[r²SCAN] WTiB3 (131) surface [Cmcm]: surface formation energy = 2.7 J m⁻²
[r²SCAN] CdHf2 (103) surface [I4/mmm]: surface formation energy = 1.7 J m⁻²